Simulation summary

According to r²SCAN on HSE06 geometries, a defect pair of Sc substituting for Hf and F substituting for O in monoclinic hafnia [No. 14] (charge +1, spin 1/2, on the O site with 3 Hf at a mean 2.08 Å, about C1 symmetry, nucleus: Sc with 6 O at 2.09 to 2.21 Å and 1 F at 2.19 Å, part of the defect, 2.16 Å from the atom with the most spin) (remark: not checked against measurements) has a quadrupole coupling eQVzz/h of ⁴⁵Sc of -17.1 MHz. At the r²SCAN ΔSCF on r²SCAN+rVV10 geometries level, an O atom (in a molecule with no bond to the surface; bonded to H and P; donating an H bond to O; one of 2 alike) of intact adsorbed BuPO3H2 on α-cristobalite SiO2(101) with 2.4 OSiMe3 and 2.4 OH per nm² (coverage 0.61 per nm²) (remark: not checked against measurements; one of several forms of this termination) shows a core-level O 1s binding-energy shift (relative to O bonded to H and P in gaseous BuPO3H2) of -1.69 eV, an initial-state part of the O 1s shift (relative to O bonded to H and P in gaseous BuPO3H2) of -0.56 eV and a final-state (screening) part of the O 1s shift (relative to O bonded to H and P in gaseous BuPO3H2) of -1.13 eV. At the HSE06 ΔSCF level, a Ge atom (bonded to 2 Si at 2.33 to 2.35 Å, 1 Ge at 2.42 Å and 1 Sb at 2.60 Å; bonded to the added Sb; 1.9 Å into the Si0.75Ge0.25 from the Si0.75Ge0.25/SiO2 interface at the channel's lower face) at a Si dangling bond (backed by two Ge and one Si) with Sb in place of the Si (charge 0; 0.2 Å into the Si0.75Ge0.25 from the Si0.75Ge0.25/SiO2 interface at the channel's lower face) in a stack of HfO2/SiO2/Si0.75Ge0.25(001) (channel strained to Si) (remark: atoms' shifts narrowly missed their lab check; one small model of the interface; the alloy is an ordered stand-in) shows a core-level Ge 2p binding-energy shift (relative to the same atom without the defect) of 0.07 eV. According to r²SCAN ΔSCF on r²SCAN+rVV10 geometries, an N atom (bonded to 2 C and Sn; N-C 1.44 to 1.45 Å, N-Sn 2.03 Å; one of 2 alike) of intact adsorbed Sn(NMe2)4 on bare TiN(100) (coverage 0.86 per nm²) (remark: its lab check passed, but had no case like this; at best metastable, as a reacted form is lower; the hole is probably overscreened in this small cell) has a core-level N 1s binding energy (from the Fermi level, calibrated to one measured line) of 399.19 eV, a core-level N 1s binding-energy shift (relative to the substrate's own line) of 1.97 eV and a final-state (screening) part of the N 1s shift (relative to the substrate's own line) of 0.82 eV. According to harmonic transition-state theory on RPBE//rev-vdW-DF2, the reaction Si3H8* → SiH3SiH2SiH2* + H* on Ni/Si-terminated NiSi(111) precovered with 6.9 Cl per nm² (1.16 nm² cell) (remark: an adsorbed state may be short-lived; the reactant is unbound in this method, so this means little) has a log10 of the forward rate constant in s⁻¹ (200 °C) of 9.2, a log10 of the forward rate constant in s⁻¹ (300 °C) of 9.8 and a log10 of the forward rate constant in s⁻¹ (400 °C) of 10.3. According to r²SCAN+rVV10 with HSE06 band edges, In on Mg's site in Mg3CdTe4 [P-43m] (an ordered alloy, in the growth that favours it most, with chemical potentials relative to the elements of -0.35 eV for In and -1.53 eV for Mg) (remark: not checked against measurements) has a formation energy with Fermi level at valence band top (charge +1) of -1.25 eV and a formation energy with Fermi level at valence band top (charge -1) of 3.26 eV. According to DD-PBE0 on HSE06 geometries, a defect pair of an O vacancy defect and As substituting for Ge in rutile germania (charge 0, spin 1/2, about Cs symmetry, nucleus: Ge with 5 O at 1.87 to 1.96 Å, with the most spin) (remark: this charge is never the stable one) has a quadrupole coupling eQVzz/h of ⁷³Ge of 28.7 MHz and a net spin on the atom (in its Voronoi cell) of 0.403 electrons. According to r²SCAN with HSE06 band edges, W in an interstitial position in C-type scandia (remark: a lower state may be missing; spin-orbit coupling matters here, and is left out; less sure for a partly filled d or f shell; a charge may not be stable; the host's gap may be too narrow) has a transition level above valence band (+2/+1) of 3.03 eV and a transition level below conduction band (+2/+1) of 2.66 eV. According to transition-state theory on RPBE with PBEsol's prefactor, a lone Pt adatom at a square-microfaceted A step on Pd(111) (remark: the same calculation in r2SCAN+rVV10 missed its lab check on barriers; the adatom is metastable, as it's lower once it enters or rearranges the surface; the slab's magnetism may be an artefact; the prefactor is assumed, and may be tenfold off) has a rate per path of descending the step by exchange (25 °C) of 5e+08 s⁻¹, a rate per path of descending the step by exchange (100 °C) of 2.6e+09 s⁻¹, a rate per path of descending the step by exchange (250 °C) of 1.7e+10 s⁻¹ and a rate per path of descending the step by exchange (400 °C) of 4.7e+10 s⁻¹. According to harmonic transition-state theory on r²SCAN+rVV10//rev-vdW-DF2, H2* → 2 H* on silicon-terminated TaSi2(10-12) precovered with 9.2 chlorine atoms per square nanometre (1.53 nm² cell) (remark: the same calculation in rev-vdW-DF2 missed its lab check on clean surfaces' barriers; the layer has a lower arrangement that the search missed; the surface itself rearranges; counts from the reactant's rearranged layer; the top may be too high, as its layer is in a higher form than the reactant's; may include a further rebuilding of the surface; the layer is metastable; getting through the layer probably has a higher barrier) has a log10 of the reaction probability per collision from the gas (300 °C, if the layer doesn't block it) of -4.8. According to HSE06 on r²SCAN+rVV10 geometries, a free-standing (010) film of 5 cation layers cut from monoclinic (P21/c) Hf0.5Zr0.5O2 (Hf and Zr in alternate planes, bare) (remark: not checked against measurements) has a surface energy (mean of both faces) of 1.4 J/m², an energy relative to the bulk monoclinic (P21/c) phase of 453.7 meV per cation and a magnitude of the difference between its faces' vacuum levels of 0.01 eV. According to DFT (r2SCAN), S-doped InSb (F-43m, 4.5×10²⁰ cm⁻³, 3.12% of Sb sites substituted) (periodic array of neutral dopants, at the undoped r2SCAN+rVV10 lattice, no spin-orbit coupling) (remark: not checked against measurements; the Fermi level is uncertain; the doped cell's gap is inverted; the sampled k-points may miss some valleys) has a Fermi level above the conduction band edge of 1.069 eV. At the DFT (r2SCAN) level, mode I cleavage on (10-11) in yttrium [No. 194] (cut between atomic planes 2.32 Å apart) (remark: a lower, probably false magnetic state was set aside) shows a rigid separation energy (at a rigid opening of 0.15 Å) of 0.025 J/m², a rigid separation energy (at a rigid opening of 0.3 Å) of 0.091 J/m², a rigid separation energy (at a rigid opening of 0.45 Å) of 0.185 J/m², a rigid separation energy (at a rigid opening of 0.6 Å) of 0.299 J/m², a rigid separation energy (at a rigid opening of 0.8 Å) of 0.467 J/m² and a rigid separation energy (at a rigid opening of 0.96 Å) of 0.607 J/m². At the B3LYP-D4/C-PCM level, the reaction intermediate of aqueous Hf–N bond cleavage by H3PO4 in HfF3-NHHf(OH)3, a molecular cluster representing the oxidized surface of Hf nitride (3 further explicit waters, etchant at 1 mol/L, a path on which the metal first binds the new group; at this point: with the bond whole and a new group other than water on the metal) shows a Hf-N distance (bond to the leaving group) of 2.281 Å. At the hybrid DFT (HSE06) level, interstitial O near the interface of HfO2 on Si(001) (6.5 Å into the amorphous HfO2 from interface 1, the upper (001) face of Si against HfO2, bonded to 3 Hf + 1 O at charge 0, bonded to 3 Hf at charge -2) (remark: one site in one model; its depth differs with its charge) shows a net spin moment (charge state -2) of 0.00 μB, a length of the O atom's shortest bond, to Hf (charge state -2) of 1.934 Å and an intrinsic atomic orbital (IAO) charge of the O atom (charge state -2) of -0.72 e. At the DFT (r2SCAN) level, a regular Si-Si bond near the interface of SiO2 on Si0.5Ge0.5(001) strained to Si (1.6 Å into the Si0.5Ge0.5 from interface 1, total charge 0, reaction: Si-Si + HCl → Si-Cl + H-Si) (remark: one path at one site in one model; more than one step, with one saddle converged; not checked against measurements) shows a forward barrier of 1.34 eV and a reverse barrier of 0.83 eV. At the rev-vdW-DF2 level, an ordered monolayer of the thiol C7H8S (R-SH → RS* + H*, R = benzyl, H* on a surface anion) on pristine (10-10) face of GaN (4.06 molecules per nm², 2 per cell) (remark: this kind of calculation missed its lab check; such changes were mostly too negative) shows a change in work function on coating (the step in the vacuum level, with no band bending) of -0.91 eV. At the r²SCAN-D4/SMD//B3LYP-D4 level, the aqueous oxidation of the Si-Si bond of SiF-Si at a corner of a ten-atom cage cut from silicon and capped with H, as on a (111) face (a cluster model of silicon) by ClO⁻ (3 further explicit waters, etchant at 1 mol/L, an alternative to the lowest path found, one-step oxidation) (remark: this method missed its lab check; rough, as a constrained structure stands in for a saddle; only the oxidant's O transfer was searched, and its Cl transfer may be much faster) shows a Gibbs energy barrier at 25 °C (largest rise from the reactants or any minimum reached first) of 45.0 kJ/mol. At the rev-vdW-DF2 level, CH2CH2I adsorbed on Ir(111) precovered with 1.9 hfac per nm² (1.61 nm² cell, hfac: hexafluoroacetylacetonate) (remark: this method missed its lab check on clean surfaces) shows a formation energy (against CH4(g), HI(g) and H2(g)) of 0.47 eV. According to hybrid DFT (HSE06), a C atom (bonded to 1 Cl at 1.77 Å and 3 Si at 1.87 to 1.88 Å; bonded to the added Cl; 1.0 Å into the 4H-SiC from the interface at the C face (000-1) of 4H-SiC) at a C dangling bond (backed by three Si) with added Cl (charge 0; 0.1 Å into the 4H-SiC from the interface at the C face (000-1) of 4H-SiC) in a stack of SiO2 on polar 4H-SiC surfaces (remark: one small model of the interface) has an intrinsic-atomic-orbital (IAO) charge of C (ground state) of -0.80 e. At the DD-PBE0 on r²SCAN+rVV10 geometries level, Zn/Nb-substituted SrHfO3 in the perovskite structure (1 Hf-site Zn and 2 Hf-site Nb per 8 f.u.) (lowest arrangement found, stress-free, space group P-1) (remark: not checked against measurements) shows a computed band gap of 4.3 eV. According to r²SCAN+rVV10//rev-vdW-DF2, H2 on Si-terminated IrSi(011) (cell axes b < a < c) pre-covered with 12.7 F/nm² (1.57 nm² cell) (remark: the same calculation in rev-vdW-DF2 missed its lab check on clean surfaces; the surface itself rearranges; the layer rearranges into a lower form than its reference; an adsorbed state may be short-lived; the layer has a lower arrangement that the search missed; the search may have missed a lower arrangement of the layer; may include a further rebuilding of the surface; the layer is metastable) has an adsorption energy (negative if bound) of -0.04 eV and a change in adsorption energy from the clean surface (positive if weaker) of 0.03 eV. At the DFT (r2SCAN) level, an additional Cl atom in a-Mo2C (mean over cells, at the highest saddle of the easiest endless path) (remark: a learned potential made the glass) shows a distance from Cl to the nearest host atom of 2.27 Å and a coordination number of Cl of 6. According to PBEsol on HSE06 geometries, a Te-vacancy complex in silicon (charge 0, spin 1, about C3v symmetry, nucleus: Si with 3 Si at 2.35 to 2.37 Å, with the most spin, mean of 3 alike) (remark: the ground state is unsure; the isotropic part lacks core polarization) has an isotropic ²⁹Si hyperfine coupling a of -169 MHz and an axial ²⁹Si hyperfine coupling b (A∥ = a + 2b) of -14.2 MHz.